First-principles data

According to ωB97M-V/C-PCM//B3LYP-D4, HF attack on Si(OH)$_3$-OH in water with cleavage of the Si-O bond (microsolvated by 2 extra waters, 1 mol/L etchant, associative route, not the most favorable path found) (remark: this method missed its lab check) has a Gibbs free energy barrier at 25 °C (largest rise from the reactants or any preceding minimum) of 76.4 kJ/mol. At the DFT-r2SCAN level, an O vacancy in the near-interface region of a SiO$_2$/Si$_3$N$_4$ heterostructure (5.2 Å from interface 2 in a-SiO$_2$, coordinated by 2 Si) (remark: one site in one model; one charge is only metastable; not converged with the cell's size; the same calculation in HSE06 missed its lab check) shows a defect level (+2/0) above E$_V$ of a-Si$_3$N$_4$ of -0.14 eV. At the r2SCAN+rVV10 level, the reaction HfCl4 → HfCl3* + Cl* at a full inhibitor layer of butanethiol (bound by BuSH → C4H9S* + ½ H2; 5.7 per nm²) on clean Ru(0001) (1.57 nm² surface unit cell) (remark: the inhibitors move aside, over an unknown barrier) shows a partial charge of the reacting Hf atom at the transition state from Bader analysis of 2.09 e and a partial charge of the reacting Cl atom at the transition state from Bader analysis of -0.59 e. According to DFT-r2SCAN, an In atom (bonded to 6 O at 2.05 to 2.56 Å) in amorphous In-Ga-Zn oxide (In:Ga:Zn = 5:1:3) (defect-free, quenched sample 2) (remark: such values missed their lab check, which had only other elements; a learned potential made the glass) has an indium-115 quadrupolar coupling C_Q of -195 MHz and an asymmetry parameter of the nuclear quadrupole interaction of 0.41. At the HSE06 on r2SCAN geometries level, an O atom (bonded to 3 In and 1 Ga; 3.86 Å from the defect) at an O vacancy (charge +2; the missing O was bonded to 2 In and 2 Zn; nearest metals In at 2.5 Å, Zn at 2.6 Å, Zn at 2.6 Å, Zn at 2.6 Å and In at 2.7 Å) in In-Ga-Zn oxide (amorphous, 5:1:6 metal atomic ratio) (remark: such values missed their lab check; a learned potential made the glass; the sign means little, as η is near 1) shows a ¹⁷O quadrupole coupling C_Q (eQV_zz/h) of -2.07 MHz. At the r2SCAN+rVV10 level, the coincidence interface of CoAl(110) with Si-terminated 3C-SiC(111) (matched at 8:11 surface cells, rotated by 12.4°, SiC strained by 3.1% and -3.3%) (remark: the same calculation in r2SCAN missed its lab check; an idealized interface; the interface was relaxed in a higher electronic state; its electronic or magnetic state is unsure) shows an interfacial work of adhesion of 3.80 J m⁻². According to LAK on r2SCAN geometries, an In atom (bonded to 6 O; to 5 O without the defect; 3.85 Å from the defect) at an O vacancy holding one H (charge -1; as H on metal; the missing O was bonded to 1 In and 2 Ga; nearest metals Ga at 1.7 Å, Ga at 1.8 Å, In at 2.5 Å, Ga at 3.4 Å and Zn at 3.4 Å) in amorphous InGaZnO4 (cooled at 270 K/ps) (remark: such values missed their lab check, which had only other elements; a learned potential made the glass; metals trap two of the electrons, and in HSE06 such forms are almost never as stable as charge +1; includes a lasting rearrangement of the glass) has an indium-115 quadrupolar coupling C_Q of -44 MHz. According to optB88-vdW//rev-vdW-DF2, SiHBr$_2$/t-MoSi$_2$(112) (Si-terminated) (remark: the same calculation in rev-vdW-DF2 missed its lab check) has a formation energy E$_f$ with respect to gaseous HBr, SiH$_4$ and H$_2$ of -2.78 eV. At the r2SCAN + Boltzmann transport with a constant mean free path level, HfIr3 (space group Pm-3m) (r2SCAN structure) (remark: this method missed its lab check) shows a low-field Hall coefficient R$_0$ at T = 295 K of 1.78 ×10⁻¹⁰ m³/C. At the LDA on r2SCAN+rVV10 geometries level, an Sc_Ga + O_N complex at the (10$\bar{1}$0)-plane 180° domain wall in wurtzite GaN (zigzag IDB*, defect charge +1 e, positions (0.333, 0.667, 0) and (0.333, 0.667, -0.5) in fractions of the non-polar parent unit cell, 1 defect/99 Å² of domain wall, wall constrained to stay flat while moving) (remark: not checked against measurements; uncorrected for its images' field, which can attract the wall) shows a barrier to the wall stepping through the defect in the more favourable direction of 3.270 eV, an energy barrier for the domain wall to step through the defect in the harder direction of 3.357 eV, a largest overall uphill energy for the domain wall to get past the defect, easier of the two directions of 3.507 eV and an overall activation energy for the domain wall to cross the defect, harder direction of 3.767 eV. At the ωB97M-V/SMD//B3LYP-D4 level, the first intermediate in the aqueous cleavage of the Si-N bond of Si(NH2)2-NH in the ring Si(NH2)2NH(SiH2NH) (a cluster model of silicon nitride) by HF (3 further explicit waters, etchant at 1 mol/L, associative path; at this point: adduct) shows a Si-N WBO (bond to leaving group) of 0.60, an intrinsic atomic orbital partial charge on the central silicon atom of 1.77 e, an IAO charge on the leaving N of -1.18 e and a Si-F Wiberg bond order (new bond) of 0.56. According to RPBE ΔSCF on r2SCAN+rVV10 geometries, an F atom (bonded to C; one of 4 alike) of gaseous carbon tetrafluoride (CF4) (single molecule in vacuum) has a binding energy E$_b$ of the fluorine 1s level with respect to the vacuum level on a scale anchored to one measured peak of 695.15 eV and a chemical shift ΔE$_b$ of the fluorine 1s binding energy relative to fluorine bonded to hydrogen in HF vapour of 0.84 eV. According to harmonic transition-state theory on optB88-vdW//rev-vdW-DF2, the reaction Ti(N(CH3)2)2Cl2* + SiI3* → Ti(N(CH3)2)2Cl* + SiClI3* on Si-terminated C54-TiSi2(111) (remark: the same calculation in rev-vdW-DF2 missed its lab check on barriers; a lower path, on which other bonds change too, may exist; further bonds break past the saddle) has a log10 of the forward rate constant in s⁻¹ at 200 °C, per site at unit coverages of -4.9, a log10 of the forward rate constant in s⁻¹ at 300 °C, per site at unit coverages of -1.7, a log10 of the forward rate constant in s⁻¹ at 400 °C, per site at unit coverages of 0.5 and a log10 of the reverse rate constant in s⁻¹ at 300 °C, per site at unit coverages of 10.2. According to RPBE//rev-vdW-DF2, the reaction Mo((CH3)3CN)2(N(CH3)2)2* → Mo((CH3)3CN)(N(CH3)2)2* + (CH3)3CN* on Mo(110) precovered with 3.4 N(CH3)2 per nm² (1.75 nm² surface supercell) (remark: the reactant is unbound in this method, so this means little) has an E$_a$ from the adsorbed reactant of 5.35 eV. According to r2SCAN-D4//ωB97X-D3(BJ), the dissociation of gaseous Zn(NCO) into Zn and NCO (remark: not checked against measurements) has a BDE(0 K) of 2.04 eV. According to rev-vdW-DF2//r2SCAN+rVV10, the removal of one surface atom as GeF4(g) on initially bare Si0.5Ge0.5(100), with buckled dimers (p(2×2)), after adsorbing 6.5 F per nm² (surface unit cell of 1.23 nm²) (remark: not checked against measurements; a rebuilt layer, which a real surface needn't reach; an upper bound; one random arrangement of the alloy) has a removal energy at the easiest site found, with any ligands taken from the surface of 5.85 eV. At the DFT-PBEsol level, wurtzite GaN doped with 50% Sc on the cation sites ((0001) film, +1% biaxial strain, one Ga$_{24}$Sc$_{24}$N$_{48}$ SQS, single-domain) (remark: not checked against measurements) shows a C11 of 251 GPa, a C12 of 145 GPa, a C13 of 124 GPa, a C33 of 122 GPa and a C44 of 85 GPa. According to scalar-relativistic r2SCAN, a free pair of neutral boron and tin atoms (lowest-lying electronic state obtained) has a HOMO energy at 0.125 Å of -1.34 eV, a HOMO energy at 0.15 Å of -6.28 eV, a HOMO energy at 0.2 Å of -6.72 eV, a HOMO energy at 0.25 Å of -6.81 eV, a HOMO energy at 0.3 Å of -6.92 eV and a HOMO energy at 0.35 Å of -6.99 eV. At the transition-state theory with Eckart tunneling on ωB97M-V//ωB97X-D3(BJ) level, the gas-phase ligand exchange Ti(N(CH3)2)4 + Al(CH3)3 → Ti(N(CH3)2)3(CH3) + Al(N(CH3)2)(CH3)2 (remark: not checked against measurements; overstated, as the saddle lies below the reactants) shows a log10 of the per-collision reaction probability at 100 °C in the high-pressure limit of -7.0, a log10 of the per-collision reaction probability at 200 °C in the high-pressure limit of -6.9, a log10 of the per-collision reaction probability at 300 °C in the high-pressure limit of -6.8 and a log10 of the per-collision reaction probability at 400 °C in the high-pressure limit of -6.6. At the PW6B95-D3(BJ)//ωB97X-D3(BJ) level, the product complex of the vapor-phase ligand redistribution TaCl$_5$ + AlH$_3$ → TaHCl$_4$ + AlH$_2$Cl (multiplicity: singlet) (remark: not checked against measurements) shows an enthalpy at 298 K with respect to the infinitely separated reactants of -154.6 kJ/mol. At the ωB97M-V//ωB97X-D3(BJ) level, the gas-phase dissociation InH2(NH2)⁺ → InH2 + NH2⁺ (remark: not checked against measurements) shows a fragmentation energy at 0 K of 5.82 eV. According to HSE06-D3(BJ)//r2SCAN+rVV10 with a ωB97M-V cluster correction, the etch step (*O)3Si(OH) + H2O(g) → (*O)2Si(OH)2 + *OH (H2O breaking the Si-O back bond, with a neighbouring group of the surface as the proton's relay) on amorphous SiO$_2$ with a surface OH concentration of 4.1 × 10¹⁴ cm⁻² (surface Si with pre-reaction bonds to O of 1.59, 1.62, 1.64 and 1.65 Å, of which the 1.65 Å one breaks, lateral cell area 1.45 nm²) (remark: r2SCAN+rVV10 missed its lab check on barriers; a higher saddle may lie on the way; one patch of a glass that a learned potential made; one site of one small amorphous model; the surface is metastable, as it has a lower form) has a reaction barrier measured from the adsorbed initial state of 1.65 eV, a transition state energy E$_{TS}$ referenced to the free reactants of 1.01 eV and a backward barrier of 1.71 eV. According to DFT-r2SCAN, a Ga vacancy in monoclinic Ga$_2$O$_3$ (Ga site, CN = 4 (O), d$_{avg}$ = 1.84 Å, M = 1 μB (q = -2), 0 μB (q = -3), metastable at q = -2) (remark: one charge is never the lowest (negative U); this method missed its lab check) has a transition level ε(-3/-2) measured from the VBM of 1.15 eV and a transition level ε(-3/-2) measured down from the CBM of 1.87 eV. At the LC-ωPBE-D3(BJ)/SMD//B3LYP-D4 level, the cleavage of the Si-O bond in the hydrogen silsesquioxane model cluster SiH$_2$(OSiH$_3$)-OSiH$_3$ by aqueous HF$_2$⁻ (with 3 extra explicit water molecules and 1 M etchant, via an associative route) (remark: this method missed its lab check; the change with temperature is unreliable) shows a log10 of the per-bond transition state theory rate in s⁻¹ at 80 °C in 1 M etchant of 4.1. At the CCSD(T)//ωB97X-D3(BJ) level, the reaction SiH$_2$FCl(g) + e⁻ → SiHFCl(g) + H⁻(g) (remark: not checked against measurements) shows a thermodynamic energy threshold E$_{thr}$ at 0 K of 3.30 eV. At the transition-state theory on r2SCAN+rVV10 (no better than guessing on published processes) level, the initial uptake of (cyclopentadienyl)tris(dimethylamido)hafnium after the inhibitor trimethylamine (100 Pa; a full layer wherever it stays) on clean Ru(0001) compared with amorphous HfO$_2$ with an OH density of 6.7 nm⁻² (10 Pa precursor partial pressure) (remark: this method missed its lab check on sticking probabilities; first steps on ideal surfaces, not a film's selectivity; one patch of a glass that a learned potential made; this approach missed its lab check on selectivity; uptake on Ru(0001) may be too high) shows a log10 uptake rate on Ru(0001) minus log10 uptake rate on HfO$_2$ at 150 °C of -16.2, a log10 uptake rate on Ru(0001) minus log10 uptake rate on HfO$_2$ at 250 °C of -15.2 and a log10 uptake rate on Ru(0001) minus log10 uptake rate on HfO$_2$ at 350 °C of -14.5. According to RPBE//r2SCAN+rVV10, the reaction N2H4(g) → N2H3* + H* (dissociative adsorption; N2H3 goes to the Al atom and H to the N atom) at two bonded surface atoms (bare Al and bare N) on clean AlN (10$\bar{1}$0) (surface cell area 1.23 nm²) (remark: r2SCAN+rVV10 missed its lab check on barriers) has an activation energy with respect to the adsorbed reactant of 0.47 eV, a relative energy of the transition state (zero = separated reactants) of -1.33 eV and a reverse activation barrier E$_a$(rev) of 1.45 eV. According to r2SCAN+rVV10//rev-vdW-DF2, the surface step CHCHCHCHCCHO* + O* → CCHCHCHCCHO* + OH* on the (211) face of iridium (remark: the same calculation in rev-vdW-DF2 missed its lab check; a much lower path may exist) has a transition-state energy relative to the separately adsorbed reactants of 2.62 eV. At the r2SCAN + T-matrix and Boltzmann transport level, a substitutional Y atom in diamond (C) (neutral charge state, 1 unpaired electron, defect concentration 1 × 10²⁰ cm⁻³) (remark: this method missed its lab check; leaves out scattering by the defect's spin or reorientation; rough, as a distortion around the defect is nearly unstable) shows a lattice thermal conductivity (T = 300 K, boundary mean free path Λ$_b$ = 20 nm) of 58.1 W m⁻¹ K⁻¹, a lattice thermal conductivity (T = 300 K, boundary mean free path Λ$_b$ = 100 nm) of 142 W m⁻¹ K⁻¹ and a lattice thermal conductivity (T = 300 K, boundary mean free path Λ$_b$ = 1000 nm) of 237 W m⁻¹ K⁻¹. According to r2SCAN molecular dynamics, a recoiling Mg atom in MgO (space group Fm-3m) (bonded to 6 O, 184-atom cell at 0 K, kicked along [-0.1 0.11 -1], 8° from pointing at a bonded neighbour, on a line that passes 0.3 Å from the O atom 2.1 Å ahead, one trajectory after a recoil of 97.2 eV) has an E$_{pot}$(t = 3.25 fs) − E$_{pot}$(perfect crystal) of 13.57 eV, an E$_{pot}$(t = 4.5 fs) − E$_{pot}$(perfect crystal) of 34.25 eV, an E$_{pot}$(t = 6.9 fs) − E$_{pot}$(perfect crystal) of 25.94 eV, an E$_{pot}$(t = 10.3 fs) − E$_{pot}$(perfect crystal) of 49.33 eV, an E$_{pot}$(t = 15.1 fs) − E$_{pot}$(perfect crystal) of 33.69 eV and an E$_{pot}$(t = 22.96 fs) − E$_{pot}$(perfect crystal) of 51.15 eV. At the ωB97X-D3(BJ) level, MoO$_2$Cl$_2$ + SiH(CH$_3$)$_3$ → MoH(O)$_2$Cl + SiCl(CH$_3$)$_3$ (gas-phase ligand exchange) shows an entropy change of the reaction at 298 K and 1 bar of 7.5 J/(mol K) and a zero-point energy difference (products minus reactants) of -2.1 kJ/mol. According to r2SCAN+rVV10 on rescaled r2SCAN geometries, interstitial H diffusion in TiB$_2$ (space group P6/mmm, #191) (remark: not checked against measurements) has an activation barrier for 3D migration neglecting zero-point vibrational energy of 1.56 eV and a 3D diffusion barrier with r2SCAN zero-point correction of 1.58 eV.